First-principles data

With PET-MAD-S 1.6 (machine-learned potential), we obtain for hexagonal molybdenum phosphide (uniaxially strained by +0.8% along [1-100]) a lowest Γ-point phonon frequency excluding acoustic modes (imaginary reported as negative) of 340.1 cm-1.
Calculations on TiHfGaAl (Pmmm) with HISS yield a lowest Γ-point phonon frequency excluding acoustic modes (imaginary reported as negative) of 150.4 cm-1.
Calculations on Ca2HgO3 (R-3m) with MACE-MPA-0 (machine-learned potential) yield a lowest Γ-point phonon frequency excluding acoustic modes (imaginary reported as negative) of 96.35 cm-1.
With PBEsol, we obtain for KRhSe2 (P-3m1) a lowest Γ-point phonon frequency excluding acoustic modes (imaginary reported as negative) of 96.39 cm-1.
Calculations on Se2S (C2) ((010) plane strained biaxially by +1%, remaining dimensions unchanged) with rVV10 (remark: doubtful: it relaxed to a cell whose proportions differ from the given one's by over 8%) yield a lowest Γ-point phonon frequency excluding acoustic modes (imaginary reported as negative) of 114.4 cm-1.
With r2SCAN, we obtain for Na2PtSe2 (Cmc21) a lowest Γ-point phonon frequency excluding acoustic modes (imaginary reported as negative) of 21.66 cm-1.
With PBEsol, we obtain for Sr5MgS6 (C2/m) (uniaxially strained by +1.2% along [010]) a lowest Γ-point phonon frequency excluding acoustic modes (imaginary reported as negative) of 95.50 cm-1.
With r2SCAN, we obtain for Y4HfZrZn6 (C2/m) a lowest Γ-point phonon frequency excluding acoustic modes (imaginary reported as negative) of 64.30 cm-1.
Calculations on MgCu2SiSe4 (I-42m) with MACE-MPA-0 (machine-learned potential) yield a lowest Γ-point phonon frequency excluding acoustic modes (imaginary reported as negative) of 60.63 cm-1.
Calculations on 6H-silicon carbide with PET-OMat-S (machine-learned potential) yield a lowest Γ-point phonon frequency excluding acoustic modes (imaginary reported as negative) of 140.3 cm-1.
With PET-OMAD-S (machine-learned potential), we obtain for GaAl2BAs4 (P3m1) (on the lattice of GaAl2BP4) a lowest Γ-point phonon frequency excluding acoustic modes (imaginary reported as negative) of 20.69 cm-1.
With PET-OMAD-S (machine-learned potential), we obtain for Ga5P4Sb (I-4m2) a lowest Γ-point phonon frequency excluding acoustic modes (imaginary reported as negative) of 54.00 cm-1.
Calculations on Nb3B4 (Immm) with PBEsol yield a lowest Γ-point phonon frequency excluding acoustic modes (imaginary reported as negative) of 199.7 cm-1.
With PBEsol, we obtain for YGe3 (Cmcm) a lowest Γ-point phonon frequency excluding acoustic modes (imaginary reported as negative) of 59.90 cm-1.
With HSE06, we obtain for La3InO (P4/mmm) a lowest Γ-point phonon frequency excluding acoustic modes (imaginary reported as negative) of 65.04 cm-1.
Calculations on CdZn2In2O6 (R3m) (at 10 GPa) with MACE-MPA-0 (machine-learned potential) yield a lowest Γ-point phonon frequency excluding acoustic modes (imaginary reported as negative) of 38.24 cm-1.
Calculations on chalcopyrite copper aluminum telluride ((001) biaxial strain, ε = -0.8%) with PBEsol yield a lowest Γ-point phonon frequency excluding acoustic modes (imaginary reported as negative) of 56.81 cm-1.
With PBEsol, we obtain for BSi2As (I-42d) ((100) biaxial strain, ε = +1%) a lowest Γ-point phonon frequency excluding acoustic modes (imaginary reported as negative) of 144.5 cm-1.
Calculations on GaAl3N2P2 (Cmm2) with HSE06 yield a lowest Γ-point phonon frequency excluding acoustic modes (imaginary reported as negative) of 150.8 cm-1.
With SevenNet-0 (machine-learned potential), we obtain for La6As3P (Cm) a lowest Γ-point phonon frequency excluding acoustic modes (imaginary reported as negative) of 51.43 cm-1.
Calculations on Sc2InBN4 (Pm) with HSE06 yield a lowest Γ-point phonon frequency excluding acoustic modes (imaginary reported as negative) of -562.6 cm-1.
Calculations on Zr3Ga (P63/mmc) with LDA yield a lowest Γ-point phonon frequency excluding acoustic modes (imaginary reported as negative) of 71.88 cm-1.
Calculations on Pd2Au (I4/mmm) with r2SCAN yield a lowest Γ-point phonon frequency excluding acoustic modes (imaginary reported as negative) of 94.67 cm-1.
Calculations on ZnO2 (zinc peroxide) (Pa-3) ((001) biaxial strain, ε = +2%) with r2SCAN yield a lowest Γ-point phonon frequency excluding acoustic modes (imaginary reported as negative) of 125.1 cm-1.
With PBEsol, we obtain for Mg6CdO7 (Immm) a lowest Γ-point phonon frequency excluding acoustic modes (imaginary reported as negative) of 90.02 cm-1, an orientationally averaged electronic relative permittivity ε_r,∞ of 3.591, a κ_l,avg (300 K) of 10.32 W/mK, a directionally averaged lattice thermal conductivity at room temperature without isotope scattering of 10.63 W/mK and a directionally averaged long-wavelength refractive index of 1.895.
Calculations on Pb2HfTiO6 (Imm2) (at 8 GPa) with HSE06 yield a lowest Γ-point phonon frequency excluding acoustic modes (imaginary reported as negative) of 41.21 cm-1.
Calculations on K2S2O5 (P21/m) ((001) biaxial strain, ε = -1.5%) with PBEsol yield a lowest Γ-point phonon frequency excluding acoustic modes (imaginary reported as negative) of 48.33 cm-1.
With PBEsol, we obtain for TiNbAl6 (C2/m) a lowest Γ-point phonon frequency excluding acoustic modes (imaginary reported as negative) of 162.6 cm-1, a λ_ep of 0.153 and a 300 K electron mean free path of 13.71 nm.
Calculations on TaGaP (P4/nmm) with PBEsol yield a lowest Γ-point phonon frequency excluding acoustic modes (imaginary reported as negative) of 94.17 cm-1.
With PET-OMat-S (machine-learned potential), we obtain for CdHg2SSe2 (Cmc21) a lowest Γ-point phonon frequency excluding acoustic modes (imaginary reported as negative) of 23.21 cm-1, a κ_l,avg (300 K) of 0.723 W/mK and a directionally averaged lattice thermal conductivity at room temperature without isotope scattering of 0.725 W/mK.
With PBEsol, we obtain for TiCr2 (Fd-3m) (shear strain of +3.38% between the [001] and [110] directions) a lowest Γ-point phonon frequency excluding acoustic modes (imaginary reported as negative) of 232.0 cm-1.
Calculations on RbCsPb2As2 (C2/m) with PBEsol (remark: doubtful: it relaxed to a cell whose proportions differ from the given one's by over 8%) yield a lowest Γ-point phonon frequency excluding acoustic modes (imaginary reported as negative) of 31.86 cm-1.